Calculated properties

At the HSE06 at r²SCAN's lattice level, the N$_\text{Si}$ defect in zinc-blende SiGe (an ordered alloy, charge +1, Td symmetry) shows a mean distance from N to 4 Ge neighbours (for the defect's N, 64-site cell, one k-point) of 2.129 Å.

According to DFT-PBEsol, N on Ge's site in diamond-cubic Ge (space group Fd-3m) (at the measured lattice, charge +1, Td symmetry) has a mean distance from N to 4 Ge neighbours (for the defect's N, 64-site cell, one k-point) of 2.126 Å.